Computed values

compound & case & functional & remark & isotropic hyperfine coupling A_iso of the ⁷³Ge nucleus [MHz] & ⁷³Ge axial hyperfine parameter b (defined by A∥ = a + 2b) [MHz] \\
\hline
germanium & substitutional Pt impurity (Pt_Ge), at the measured lattice, charge +1, spin 1/2, about C3v symmetry, nucleus: Ge with 1 Pt at 2.41 Å and 3 Ge at 2.44 to 2.48 Å, 2.41 Å from the atom with the most spin, mean of 3 alike & PBEsol on HSE06 geometries & sensitive to the k-mesh; rough, as it's sensitive to the k-mesh; the isotropic part lacks core polarization & -4.26 & -1.08 \\